Calculated properties

- gas-phase dissociative electron attachment e⁻ + ZrF4(SMe2) → ZrF3(SMe2) + F⁻: ωB97M-V//ωB97X-D3(BJ) (remark: not checked against measurements) thermochemical threshold at 0 K 3.40 eV
- free-standing HfO2 slab (parent phase: tetragonal P42/nmc, orientation: (110), cation layers: 6), 2 adsorbed NH3 per face per 26 Å² surface unit cell, indices based on a 3.6 × 3.6 × 5.2 Å unit cell: r2SCAN+rVV10 (remark: not checked against measurements) E_rel of the parent crystal (reference: bulk monoclinic P21/c) 127.8 meV per cation
- non-crystalline In–Ga–Zn oxide with [In]:[Ga]:[Zn] = 2:1:3, In atom (neighbours O at 2.05, 2.12, 2.13, 2.17 and 2.22 Å; nearest metal Zn at 2.92 Å; 2.35 Å from the defect) at an O vacancy (charge +2; the missing O was bonded to 2 In and 1 Zn; nearest metals Zn at 2.1 Å, In at 2.2 Å, In at 2.3 Å, In at 3.3 Å and Zn at 3.5 Å): r2SCAN ΔSCF (remark: not checked against measurements; a learned potential made the glass; without the cell's charged background, about 0.2 eV higher per unit of positive charge) ΔBE(In 3d) relative to the In mean in the defect-free film -0.10 eV
- Ir-Al compound IrAl in Pm-3m, No. 221, Ir_Al center: DFT-r2SCAN relaxation volume in a 216-site supercell 3.9 Å³, d_min(defect–Ir) 2.66 Å, QTAIM charge of the Ir defect atom -0.46 e
- aqueous [MoO2(H3SiO4)2(H2O)2], octahedral, singlet, ligand bound by 2 O, protonated at O ×6; ligand, in any protonation state: silicate: B3LYP-D4/C-PCM with 12 explicit outer waters mean Mo–O_ligand bond distance 1.914 Å, average Mo–O(oxo) bond length 1.711 Å, average Mo–O_w bond distance 2.369 Å, number of solute–outer water hydrogen bonds with the solute as donor 6, number of solute–outer water hydrogen bonds with the solute as acceptor 5
- low-cristobalite SiO2(101) (single-silanol coverage: 4.9 nm⁻²), band of the antisymmetric deformation of CH3 bonded to N (mixed with the antisymmetric deformation of CH3 bonded to C; 4 modes per cell) at the reacting site after the step O-H* + Mo(NtBu)2(NMe2)2 → O-Mo(NtBu)2(NMe2)* + HNMe2, cell area 1.6 nm²: r2SCAN+rVV10 (remark: such values missed their lab check in r2SCAN+rVV10; the product may have lower forms) ω_harm (intensity-weighted mean) 1478 1/cm, harmonic frequency of the deuterated isotopologue (D replacing H) 1062 1/cm
- hexagonal BN, Ta_B center: r2SCAN+rVV10 with HSE06 band edges (remark: spin-orbit coupling matters here, and is left out; less sure for a partly filled d or f shell; an unsure finite-size correction; the host's gap may be too narrow) (1+/2+) double donor level above the valence band 2.02 eV, (1+/2+) double donor level below the conduction band 3.49 eV
- non-crystalline Al2O3 layer over a non-crystalline InGaZn4O7 underlayer, added N atom (bonded to 2 Al at 1.86 to 1.91 Å, 1 Ga at 1.95 Å and 1 Zn at 1.99 Å; 1.3 Å into the amorphous Al2O3 from the interface) at an O vacancy with 2 N in place of 2 O beside it (charge +2; 1.2 Å into the amorphous Al2O3 from the interface) in a stack: HSE06 ΔSCF (remark: atoms' shifts narrowly missed their lab check; one small model of the interface; includes a wider rearrangement of the stack) energy of the N 1s core level below the valence band maximum (VBM) of amorphous InGaZn4O7, calibrated to a single measured line 394.83 eV
- an isolated pair of neutral Mn and Zn atoms, lowest electronic state found, relative to the separate atoms: scalar-relativistic ωB97M-V (remark: not checked against measurements) potential energy of interaction with the atoms 2 Å apart 2.410 eV, potential energy of interaction with the atoms 2.2 Å apart 1.256 eV, potential energy of interaction with the atoms 2.4 Å apart 0.635 eV, potential energy of interaction with the atoms 2.6 Å apart 0.302 eV, potential energy of interaction with the atoms 2.8 Å apart 0.126 eV
- freestanding (01-12)-oriented α-Al2O3 (corundum structure, R-3c) film 8 cation layers thick, indexed with a = 4.8 Å, b = 4.8 Å, c = 13.0 Å, clean slab biaxially strained by -2%: r2SCAN+rVV10 (remark: the same calculation in HSE06 missed its lab check; the k-mesh can miss a band edge) ionisation energy from the bulk band edge (mean of both faces) 7.28 eV
- breaking of the Ge-O bond in a cluster model of SiGe, GeH2(SiH3)-OH, on reaction with HF in the aqueous phase, 3 additional explicit water molecules, 1 M etchant, associative mechanism: r2SCAN-D4/SMD//B3LYP-D4 (remark: this method missed its lab check; no saddle was found, so a constrained structure stands in for it) ΔG(isolated reactants → transition state 2) for cleavage of the Ge–O bond at 25 °C 18.4 kJ/mol
- non-crystalline In–Ga–Zn oxide with [In]:[Ga]:[Zn] = 3:1:1, O atom (bonded to 2 In and 2 Ga; 2.50 Å from the defect) at an O vacancy holding one H (charge -1; as H on metal; the missing O was bonded to 3 In and 1 Ga; nearest metals Ga at 1.4 Å, In at 2.0 Å, In at 2.5 Å, In at 3.6 Å and Ga at 3.9 Å): DFT-r2SCAN (remark: not checked against measurements; a learned potential made the glass; metals trap two of the electrons, and in HSE06 such forms are almost never as stable as charge +1; without the cell's charged background, about 0.2 eV higher per unit of positive charge; with the core hole its sign may differ) initial-state contribution to the O 1s binding energy shift from the average over O atoms in the defect-free film -0.13 eV, O 1s binding energy shift in the initial-state approximation, relative to the same atom without the defect -0.24 eV
- unsupported 6-cation-layer (001) slab cleaved from ferroelectric o-ZrO2 (Pca21), polar axis [001], coverage of 1 H2O per 27 Å² on each face, with 1 H⁺ per 27 Å² shifted from the positive face to the negative face: one-shot HSE06 on r2SCAN+rVV10 orbitals and geometries (remark: not checked against measurements; rough, as the bare film leaves this phase) E_ads(H2O) per cell vs. the bare slab (negative = favourable) -2.576 eV
- intralayer Se interstitial in free-standing monolayer 2H-WSe2: DFT-HSE06 (remark: the same atoms are lower as another defect; such values missed their lab check) (1+/2+) double donor level above the valence band -0.10 eV, (1+/2+) double donor level below the conduction band 2.17 eV, CTL (+2/+1) w.r.t. vacuum -5.57 eV, (0/1+) donor level above the valence band 0.78 eV, (0/1+) donor level below the conduction band 1.30 eV, CTL (+1/0) w.r.t. vacuum -4.70 eV
- SiCl4 on 1 ML OH-capped Si(111) (one OH atop each top Si), molecularly adsorbed at 0.87 per nm²: r2SCAN+rVV10 (remark: an idealized termination) q_ads (Bader, net) 0.02 e, VL shift upon adsorption -0.03 eV
- isolated neutral Ca–Ru atom pair, energies in the center-of-mass system, collision at zero impact parameter, lowest state found: scalar-relativistic MP2 (remark: not checked against measurements; far from CCSD(T), as second order isn't enough) distance of closest approach at 1 eV 1.633 Å, distance of closest approach at 3 eV 1.561 Å, distance of closest approach at 10 eV 1.427 Å
- clean surface of InGaZnO4 in the amorphous phase, C atom (bonded to 2 H, C and In, and to Zn of the surface) of intact adsorbed InEt3, adsorbed at an areal density of 0.86/nm²: PBEsol ΔSCF on r2SCAN+rVV10 geometries (remark: its lab check passed, but had no case like this; one small patch, and a learned potential made the glass; at best metastable, as a reacted form is lower) C 1s XPS peak position on a binding-energy scale zeroed at the adsorbate-free surface's vacuum level and calibrated with one measured line 289.69 eV
- gaseous IrCp(NCMe)⁻, doublet, anion of: (acetonitrile)(cyclopentadienyl)iridium: ωB97X-D3(BJ) Hirshfeld atomic charge of Ir -0.04 e, Cp ligand charge (Hirshfeld) -0.43 e, Hirshfeld charge on the acetonitrile ligand -0.53 e, Hirshfeld ρ_s(Ir) 0.77, Cp spin population (Hirshfeld) 0.21, Hirshfeld spin population on the acetonitrile ligand 0.02
- N(Si)2 dangling-bond defect near the interfaces of Si3N4 with the polar faces of Al0.25Ga0.75N, 2.7 Å into the amorphous Si3N4 from interface 1, the metal face, (0001), of Al0.25Ga0.75N against Si3N4, total charge 0, reaction: N• + H2 → N-H + H: DFT-r2SCAN (remark: one path at one site in one model; the released atom ends up bonded, not free; not checked against measurements) initial-state energy, E_IS, with the lone neutral dangling bond and H2 in the gas phase as the energy zero 0.72 eV, ΔE_TS vs. DB⁰ + H2(g) 0.91 eV, formation energy of the final state from the neutral dangling bond and gas-phase H2 -0.78 eV, reaction energy from isolated reactants to isolated products -0.04 eV
- hexagonal wurtzite Al0.67Sc0.33N with a cation-site Ca fraction of 2.08% and an anion-site O fraction of 2.08%, unstressed, disorder represented by a single Al31Sc16CaN47O quasirandom cell: r2SCAN+rVV10 Al effective coordination number 4.0, mean interatomic distance from Al to its bonded neighbors 1.908 Å, Sc effective coordination number 4.0, mean interatomic distance from Sc to its bonded neighbors 2.074 Å, Ca effective coordination number 3.9, mean interatomic distance from Ca to its bonded neighbors 2.236 Å
- Ni(CH3CH(CH2)NCHCHNCH(CH3)CH3) adsorbed on Ni-terminated δ-Ni2Si(100) (axes b < a < c): rev-vdW-DF2 total net Bader charge summed over the adsorbate atoms -0.99 e, work function change upon adsorption at one adsorbate per 1.57 nm² -0.80 eV, maximum harmonic vibrational wavenumber of the adsorbate 3051 1/cm
- the gas-phase reaction GeMe3Cl → GeMe2Cl + Me: r2SCAN-D4//PBE0-D3(BJ) enthalpy of bond dissociation at 298 K 308.8 kJ/mol
- TaN (tantalum nitride) in P-6m2, No. 187, freestanding (10-10) thin film (t = 1.27 nm), 10 atomic planes, top and bottom surfaces differ, upper one terminated by Ta: PBEsol on rescaled r2SCAN geometries (remark: a slightly lower magnetic state may exist) density of states at the Fermi level 0.351 states/(eV atom)
- perovskite CaTiO3 with 1 Ca vacancy and 1 O vacancy in 8 formula units, lowest arrangement found, stress-free, space group P1, pseudocubic axes a ≤ b ≤ c: PBEsol on r2SCAN+rVV10 geometries (remark: this method missed its lab check; functionals give different space groups) electronic contribution to the permittivity along a 5.82, ε_∞ along b 5.78, ε_∞ along c 5.62
- an isolated pair of neutral Be and Cd atoms, lowest electronic state found: scalar-relativistic r2SCAN energy spacing of the two most stable electronic configurations identified at an interatomic distance of 0.7 Å 0.08 eV, energy spacing of the two most stable electronic configurations identified at an interatomic distance of 0.8 Å 0.42 eV, energy spacing of the two most stable electronic configurations identified at an interatomic distance of 0.9 Å 0.55 eV, energy spacing of the two most stable electronic configurations identified at an interatomic distance of 1 Å 0.59 eV, energy spacing of the two most stable electronic configurations identified at an interatomic distance of 1.1 Å 0.63 eV, energy spacing of the two most stable electronic configurations identified at an interatomic distance of 1.2 Å 0.68 eV
- gas-phase reaction WO2H2⁻ → WO2H + H⁻: ωB97M-V//ωB97X-D3(BJ) (remark: not checked against measurements) dissociation energy (T = 0 K) 4.77 eV
- the gas-phase dissociative electron attachment e⁻ + Co(CO)2(NO)(PH3) → Co(CO)2(NO)⁻ + PH3: PBE0-D3(BJ)//ωB97X-D3(BJ) (remark: not checked against measurements) thermochemical threshold at 0 K -0.52 eV
- clean C54-TiSi2(001) surface, reaction C3H9Si* + H2O → C3H10OSi + H* at a full inhibitor layer of (dimethylamino)trimethylsilane (bound by SiMe3(NMe2) → SiC3H9* + C2H6N*; 1.3 per nm²), 1.57 nm² supercell: optB88-vdW//r2SCAN+rVV10 (remark: r2SCAN+rVV10 missed its lab check on layers' densities and losses; a higher saddle may lie on the way; the slab has a lower form) ΔE‡ (from the adsorbed state) 0.51 eV, apparent barrier (transition state vs. separated reactants) -0.13 eV
- LuSi (lutetium silicide) in Cmcm, No. 63, lutetium-on-silicon-site plus silicon monovacancy pair: RPBE (remark: the same calculation in r2SCAN missed its lab check on diffusion in compounds) migration barrier along the a axis 3.17 eV, diffusion activation energy Q along the a axis, defect formation plus migration, stoichiometric composition at 300 °C 7.96 eV, migration barrier along c 2.10 eV, defect formation energy plus migration barrier along the c axis, stoichiometric crystal at 300 °C 6.89 eV, E_m (∥ c) from the lowest metastable minimum on the path 0.91 eV
- C on Si's site with added H near the interface of HfO2/SiO2 on Si0.75Ge0.25(001) strained to Si, 3.1 Å into the Si0.75Ge0.25 from interface 1, the upper (001) face of Si0.75Ge0.25 against SiO2: DFT-r2SCAN (remark: one site in one model; not checked against measurements) ΔE(passivation) with H2 molecules as the source or sink of atoms, for ε_F at midgap in Si0.75Ge0.25 (negative values exothermic) 0.12 eV
- HfCl4 adsorbed on a free monolayer of MoS2, coverage 0.72 per nm², intact: r2SCAN+rVV10 (remark: not checked against measurements) adsorption energy E_ads (negative = exothermic) -0.44 eV
- isolated neutral Ni–Sr atom pair, lowest-energy state found, with respect to the isolated atoms: scalar-relativistic LDA (remark: not checked against measurements) potential energy of interaction with the atoms 0.25 Å apart 10779.2 eV, potential energy of interaction with the atoms 0.3 Å apart 7048.5 eV, potential energy of interaction with the atoms 0.35 Å apart 4673.9 eV, potential energy of interaction with the atoms 0.4 Å apart 3246.5 eV, potential energy of interaction with the atoms 0.45 Å apart 2328.2 eV, potential energy of interaction with the atoms 0.5 Å apart 1694.5 eV